DFT results

Task: estimate the DD-RSH-CAM with spin-orbit coupling result for zinc metasilicate (No. 4).
Answer: calculated electronic band gap 8.23 eV